First-principles data

compound & symmetry & case & functional & remark & result \\
\hline
As dangling-bond defect (Ga2In back-bonded) in the near-interface region of the Al$_{2}$O$_{3}$/In$_{0.5}$Ga$_{0.5}$As(110) stack & - & 1.0 Å into the In0.5Ga0.5As from interface 1, the upper (110) face of In0.5Ga0.5As against Al2O3, total charge 0, reaction: As• + H2O → As-OH + H & HISS & one path at one site in one model; the released atom ends up bonded, not free; an end point may not be fully relaxed; more than one step, with one saddle converged; the path dips below its start; not checked against measurements & E$_{a}$ (forward) 1.78 eV \\
diffusion of the interstitial H along the Σ5 (210)[001] symmetric tilt grain boundary in diamond-cubic Si & - & charge -1 & r2SCAN & not checked against measurements; no finite-size charge correction; a filled level lies in the conduction band, so the defect's own charge may not be the cell's & energy barrier to migration along [1$\bar{2}$0] 0.99 eV; excess migration barrier over bulk for the easiest direction 0.33 eV \\
wurtzite GaN & - & complex formed by interstitial Be and a Be-on-Ga substitution (Be$_{i}$–Be$_{Ga}$), charge +1, atom: Be with 4 N at 1.67 to 1.86 Å, 1 Be at 1.90 Å and 3 Ga at 2.31 to 2.41 Å, part of the defect & r2SCAN ΔSCF & such values missed their lab check, which had only other elements; functionals differ on Be's initial-state shifts & Be 1s BE shift due to initial-state effects, relative to the Be-on-Ga defect at q = -1 1.93 eV; final-state screening term in ΔE$_{B}$(Be 1s) relative to Be_Ga(q = -1) -0.11 eV \\
gaseous S(OH)(OtBu) & - & name: (tert-butoxo)(hydroxo)sulfur & binary-encounter-Bethe (BEB) theory on Hartree-Fock orbitals with an ωB97M-V threshold & not checked against measurements & Maxwellian EII rate coefficient at kT_e = 2 eV 3.9e-16 m³/s; Maxwellian EII rate coefficient at kT_e = 3 eV 2.9e-15 m³/s; Maxwellian EII rate coefficient at kT_e = 5 eV 1.9e-14 m³/s; Maxwellian EII rate coefficient at kT_e = 10 eV 1e-13 m³/s \\
bare Ru(10$\bar{1}$0) following bromine adsorption, 4.4 × 10¹⁴ cm⁻² Br added & - & reaction HBr(g) → Br(surface) + 1/2 H2(g), 0.92 nm² cell & r2SCAN+rVV10 & this method missed its lab check; r2SCAN+rVV10's magnetism here may be an artefact & integral reaction energy at this coverage, averaged from zero coverage -2.23 eV \\
slab of Ge(111) whose top-layer atoms are each capped with one H & - & etch step (*Ge)GeI3 + H(g) → *Ge• + GeHI3(g) (H• breaking the last Ge-Ge back bond), 1.25 nm² cell & r2SCAN+rVV10 & not checked against measurements; other bonds change too & relative energy of the separated products (separated reactants = 0) -0.59 eV; E(adsorbed products) − E(separated reactants) -1.03 eV; desorption energy of the gas-phase product 0.44 eV \\
gaseous SiMe(OMe)3 & - & name: trimethoxy(methyl)silane & G0W0@ωB97X-D3(BJ)//ωB97X-D3(BJ) & not checked against measurements & ionization energy of occupied level 14, counted from the highest, degenerate levels grouped 22.4 eV; ionization energy of occupied level 15, counted from the highest, degenerate levels grouped 23.0 eV; ionization energy of occupied level 16, counted from the highest, degenerate levels grouped 30.9 eV; ionization energy of occupied level 17, counted from the highest, degenerate levels grouped 31.7 eV \\
cubic ordered AlSb$_{0.125}$As$_{0.875}$ & F$\bar{4}$3m, cubic & Zn-on-Al substitution (Zn$_{Al}$), an ordered alloy, on the 16e site with 3 As + 1 Sb neighbours at a mean 2.49 Å & r2SCAN with HSE06 band edges & a further charge may be stable; this method missed its lab check & highest stable charge state 0.00 e; lowest charge state that is stable -1 e \\
an O vacancy near the interface of orthorhombic HfO2(100) on amorphous SiO2 & - & 0.7 Å into the orthorhombic HfO2 from interface 1, at a site bonded to 2 Hf & HSE06 & one site in one model; a lower state of another sort isn't counted; this method missed its lab check & E$_{t}$ − E$_{V}$ (+2/+1, o-HfO$_{2}$) 4.44 eV; (+2/+1) charge transition level relative to the o-HfO$_{2}$ CBM, measured downward 1.59 eV; thermodynamic transition level ε(+2/+1) relative to the valence band maximum of amorphous SiO$_{2}$ 5.00 eV; CTL (+2/+1) depth below the a-SiO$_{2}$ CBM 2.47 eV \\
zinc-blende ZnS & - & interstitial Ni (Ni$_{i}$), in the growth that favours it most, with chemical potentials relative to the elements of 0 eV for Ni & r2SCAN with HSE06 band edges & a lower state may be missing; the defect may not keep this charge in a larger cell; an unsure finite-size correction; not checked against measurements & defect formation energy ΔH$_{D}$,q (q = +3, E$_{F}$ = E$_{V}$) 0.83 eV \\
zinc-blende GaP & F$\bar{4}$3m, cubic & Ti-on-Ga substitution (Ti$_{Ga}$), net spin 1 μB at charge 0 and 2 μB at charge -1 & HSE06 & such values missed their lab check & lattice relaxation energy in charge state 0, starting from the relaxed structure of charge state -1 0.10 eV; Huang-Rhys parameter for charge state 0, from the relaxed geometry of charge state -1 3.6; ħω_eff, charge state q = 0, along the 0/-1 configuration coordinate 24 meV; lattice relaxation energy in charge state -1, starting from the relaxed structure of charge state 0 0.10 eV; Huang-Rhys parameter for charge state -1, from the relaxed geometry of charge state 0 3.5; ħω_eff, charge state q = -1, along the 0/-1 configuration coordinate 25 meV \\
Si dangling bond (backed by three O) with As in place of the Si near the interface of SiO2 on Si0.5Ge0.5(001) strained to Si & - & 3.2 Å into the amorphous SiO2 from interface 2 & HISS & one site in one model; not checked against measurements & passivation reaction energy (negative if exothermic) exchanging atoms with grey As and Si (Fermi level at mid-gap of Si0.5Ge0.5) 1.97 eV \\
hydroxylated ($\bar{1}$11) surface of monoclinic ZrO$_{2}$ with 4.5 bridging OH groups per nm² & - & surface O atom (bonded to 2 Zr, and to O of the adsorbate; 0.3 Å below the adsorbate-free surface's top heavy atom) beside adsorbed atomic O, coverage 0.75 per nm² & r2SCAN ΔSCF on r2SCAN+rVV10 geometries & its lab check passed, but had no case like this; a bond of the surface opens & initial-state contribution to the O 1s core-level shift relative to the substrate peak 1.75 eV \\
β-Si$_{3}$N$_{4}$(0001) with respective NH$_{2}$ and NH surface densities of 6.0 and 6.0 nm⁻² & - & reaction N-H* + [Cu(iPr-amd)]2 → N-Cu2(iPr-amd)* + HiPr-amd (first ligand exchange; iPr-amd = N,N'-diisopropylacetamidinato), 1.50 nm² cell & RPBE//r2SCAN+rVV10 & not checked against measurements & energy of adsorption of the unreacted species (exothermic taken as negative) 0.79 eV; ΔE from infinitely separated reactants to infinitely separated products 1.01 eV; ΔE$_{rxn}$ (separated reactants → separated products, best site found) 0.66 eV; ΔE$_{rxn}$ from separated reactants to products still adsorbed on the surface 1.72 eV; gaseous product desorption energy -0.71 eV \\
dissociation of adsorbed SiH$_{3}$N(CH$_{3}$)$_{2}$ into adsorbed SiH$_{2}$N(CH$_{3}$)$_{2}$ and H on Cl-covered, Si-terminated tetragonal MoSi$_{2}$(112) (8.1 Cl nm⁻²) & - & 1.24 nm² cell & harmonic transition-state theory on rev-vdW-DF2 & this method missed its lab check on clean surfaces' barriers; the layer has a lower arrangement that the search missed; the saddle has no imaginary mode on a rigid slab; the surface itself rearranges; may include a further rebuilding of the surface; may be too fast, as any rise to the separated fragments isn't counted & log10 of the reactive sticking coefficient at 300 °C, neglecting site blocking by the layer -14.7 \\
the reaction Zr(CH3O)(MeCp)(CH3)* → Zr(CH3O)(CH3)* + (MeCp)* on Al-terminated D023-ZrAl3(110) & - & - & harmonic transition-state theory on rev-vdW-DF2 & this method missed its lab check on barriers; the barrier may be too low, as DFT didn't follow the whole path; a much lower path may exist & log10 of the forward rate coefficient in s⁻¹ at 200 °C -2.0; log10 of the forward rate coefficient in s⁻¹ at 300 °C 0.7; log10 of the forward rate coefficient in s⁻¹ at 400 °C 2.6; log10 of the reverse rate constant in s⁻¹ at 300 °C, per site at unit coverages 5.5 \\
the aqueous oxidation of the Si-H bond of Si(OH)-H on an edge of a ten-atom cage cut from silicon and capped with H, as on a (100) face (a cluster model of silicon) by H2O2 with HF & - & 3 further explicit waters, etchant at 1 mol/L, its parts already together, multistep oxidation & r2SCAN-D4/SMD//B3LYP-D4 & this method missed its lab check; the change with temperature is unreliable & log10 of the per-bond transition state theory rate in s⁻¹ at 80 °C with 1 M preformed etchant complex 1.7 \\
CH$_{3}$CH(CH$_{2}$)NCHCH(ads) on the mixed Ni–Si termination of NiSi(010) (unit cell edges b < a < c) & - & - & rev-vdW-DF2 & this method missed its lab check & E$_{f}$ [CH$_{4}$(g)/NH$_{3}$(g)/H$_{2}$(g) reference] 3.12 eV \\
rhombohedral Bi2Te3 & R-3m & Y on Bi's site, with the pure elements as reservoirs & rev-vdW-DF2 with HSE06 band edges & not checked against measurements & formation energy ΔE$_{f}$ with the Fermi level at the center of the bandgap -2.80 eV; q minimizing the formation energy E$_{f}$(q) at E$_{F}$ = E$_{g}$/2 above the VBM 0.00 e \\
amorphous gallium-zinc oxide (2:1 Ga:Zn) & - & Zn atom (bonded to 4 O; 3.55 Å from the defect) at an O vacancy with one H 2.8 Å away (charge -1; as H on metal; the missing O was bonded to 2 Ga and 1 Zn; the metals nearest to the vacant site are Ga at 1.5 Å, Ga at 1.5 Å, Zn at 2.6 Å, Ga at 3.5 Å and Zn at 3.5 Å) & LAK on r2SCAN geometries & such values missed their lab check; a learned potential made the glass; metals trap two of the electrons & ⁶⁷Zn quadrupole coupling C_Q (eQV_zz/h) 7.7 MHz \\
first reaction intermediate as aqueous Br$_{2}$ oxidizes the Ga-Sb bond of Ga(OH)$_{2}$(H$_{2}$O)-SbH$_{2}$ (a GaSb cluster model) & - & 3 further explicit waters, etchant at 1 mol/L, multistep oxidation; at this point: with the bond whole and no new group other than water on the metal after the oxidant has split & B3LYP-D4/C-PCM & - & internuclear distance of the scissile Ga–Sb bond to the leaving group 2.766 Å \\
hydroxylated α-Al2O3(0001), with 15.3 bridging OH per nm² & - & reaction O-SiMe3* + [AlMe2(OiPr)]2 → O-Al2Me3(OiPr)2* + SiMe4 (inhibitor's displacement; following O-H* + SiMe3(NMe2) → O-SiMe3* + HNMe2; the grafted Si is bonded to one O of the surface), 1.37 nm² cell & transition-state theory on HSE06-D3(BJ)//r2SCAN+rVV10 & not checked against measurements & log10 k (s⁻¹) for barrier crossing from the adsorbed state, 100 °C -40.5; log10 k (s⁻¹) for barrier crossing from the adsorbed state, 200 °C -29.3; log10 k (s⁻¹) for barrier crossing from the adsorbed state, 300 °C -22.0; log10 k (s⁻¹) for barrier crossing from the adsorbed state, 400 °C -16.9 \\
GeSe$_{2}$ glass & - & reaction Se-Se + HCl → Se-Cl + H-Se of one molecule with one Se-Se bond, at one 2.44 Å bond picked as typical, with the attacked Se bonded to 1 Ge and 1 Se, and the leaving Se to 1 Ge and 1 Se at an angle of 93° to the bond & r2SCAN+rVV10 & this method missed its lab check on reaction energies; a learned potential made the glass & Gibbs free energy of reaction at 25 °C with each gas at 1 bar 1.12 eV; Gibbs free energy of reaction at 400 °C with each gas at 1 bar 1.67 eV; Gibbs free energy of reaction at 900 °C with each gas at 1 bar 2.37 eV \\
clean C(100)-(2×1) surface of diamond, with symmetric dimers, after uptake of 2.0 Cl atoms/nm² & - & reaction Cl(g) → Cl(surface), 1.01 nm² cell & rev-vdW-DF2//r2SCAN+rVV10 & r2SCAN+rVV10 missed its lab check on metals; r2SCAN+rVV10's magnetism here may be an artefact & integral reaction energy at this coverage, averaged from zero coverage -3.55 eV \\
rhombohedral LaAlO$_{3}$ & R$\bar{3}$c, rhombohedral & interstitial Au (Au$_{i}$) & r2SCAN & the guest may have taken a host atom's site & r$_{min}$(Au–Al), charge state q = -1 2.31 Å \\
third transition state in the aqueous cleavage of the Ge-N bond of GeF3-NH2 (a cluster model of the oxidised surface of a nitride of Ge) by F⁻ & - & 3 further explicit waters, etchant at 1 mol/L, associative path; at this point: 2 H transfers & ωB97M-V/SMD//B3LYP-D4 & - & Wiberg bond index of the Ge–N bond to the leaving group 0.69; IAO partial charge of the central Ge 1.83 e; IAO charge q(N) of the leaving atom -0.87 e \\
(001)-stacked superlattice of perovskite-structured BaTiO$_{3}$ and BaSnO$_{3}$ & - & 3 and 1 cation planes in turn, stress-free, space group Amm2, pseudocubic axes a ≤ b & r2SCAN+rVV10 & not checked against measurements; the cell is polar, so this may be a frozen ferroelectric's response & P$_{ionic}$ from formal oxidation states 20.0 μC/cm² \\
single cadmium adatom on suspended monolayer PtS$_{2}$ (1T polytype) without defects & - & - & rev-vdW-DF2 on r2SCAN+rVV10 geometries & not checked against measurements; the highest hop lies on one face, not in the crossing & energy barrier for passing through the monolayer from the landing site 2.93 eV \\
the aqueous cleavage of the Si-N bond of Si(NH2)2(OH)-NHSiH3 (a cluster model of silicon nitride) by water & - & 4 further explicit waters, in pure water, an alternative to the lowest path found, associative path & ωB97M-V/SMD//B3LYP-D4 & this method missed its lab check; ωB97M-V's Si-N barriers are far below those from measured etch rates & activation free energy at 25 °C (largest rise from the reactants or any earlier minimum) 58.4 kJ mol⁻¹ \\
splitting of Ni(CO)$_{4}$* into Ni(CO)$_{3}$* and CO* on the Ni$_{2}$Al$_{3}$(10$\bar{1}$1) surface with aluminum as the outermost layer & - & - & RPBE//rev-vdW-DF2 & this method puts whole depositions too far uphill; a bond is so stretched that an adsorbate may be little more than its pieces & reaction energy relative to isolated adsorbed species, without coadsorbate interactions -0.83 eV \\
amorphous gallium-zinc oxide (5:1 Ga:Zn) & - & Ga atom (bonded to 4 O; 2.68 Å from the defect) at an O vacancy with two H 2.7 and 4.2 Å away (charge +2; as one H on metal and a hydroxyl; the missing O was bonded to 3 Ga; the metals nearest to the vacant site are Ga at 2.0 Å, Ga at 2.1 Å, Ga at 2.4 Å, Ga at 2.8 Å and Ga at 3.4 Å) & r2SCAN & such values missed their lab check; a learned potential made the glass & ⁷¹Ga quadrupole coupling constant (C_Q) 16.0 MHz; electric-field-gradient (EFG) asymmetry η 0.74 \\
monoclinic HfO$_{2}$ & P2$_{1}$/c, monoclinic & complex formed by a La-on-Hf substitution and an Al-on-Hf substitution (La$_{Hf}$–Al$_{Hf}$), charge -1, spin 1/2, about C1 symmetry, nucleus: O with 1 Al at 1.87 Å, 1 O at 2.11 Å, 1 Hf at 2.13 Å and 1 La at 2.47 Å, with the most spin & HSE06 & this charge is never the stable one & smallest-magnitude principal value of the ¹⁷O hyperfine tensor 8.25 MHz; intermediate-magnitude principal value of the ¹⁷O hyperfine tensor 9.07 MHz; principal component of A(¹⁷O) with the largest absolute value -226 MHz; core-polarisation term of the isotropic ¹⁷O HFCC 67.1 MHz \\